Simulation summary

With r²SCAN+rVV10, we obtain for Ba<sub>2</sub>BiNbO<sub>6</sub> (C2/m) an electron effective mass of 0.53 electron masses. Calculations on AlScIn2N4 (Cm) with DFT (r2SCAN) yield an electron effective mass of 0.21 electron masses.